Computed values

| Crystal | Symmetry | Method | Energy of formation [eV per atom] |
|---|---|---|---|
| trigonal Mg₃CdZn₂O₆ | No. 156 | PBEsol | -1.95 |